HZO (HfZrO4) (No. 7), silicon substituting for hafnium (Si_{Hf}), net spin 1 μB at charge -1 and 0 μB at charge -2 | DFT (r2SCAN) (remark: this method missed its lab check) | transition level above valence band (-1/-2): 4.28 eV | transition level below conduction band (-1/-2): 0.19 eV
gallium nitride (GaN), manganese–tin complex (Mn_{Ga}–Sn_{Ga}), net spin 4 μB at charge +1 and 5 μB at charge 0 | DFT (r2SCAN) (remark: this method missed its lab check) | transition level above valence band (+1/0): 1.04 eV | transition level below conduction band (+1/0): 1.32 eV